Calculated properties

[r2SCAN] PdNiSi2 (space group Pmn21), In substituting for Si (site 2 of 2), 1 in 16: substitution energy = 0.53 eV
[SevenNet-l3i5 (machine-learned potential)] trigonal GeSi5C6 (space group P3m1, #156), N_C defect (site 6 of 6), substitution level 1/24: substitution energy = -0.72 eV